Mn2RhB2 in Cmmm, no. 65, +3% shear strain between [010] and [001]
functional: SevenNet-0 (machine-learned potential)
lowest zone-center optical phonon frequency (negative if imaginary): 76.46 cm⁻¹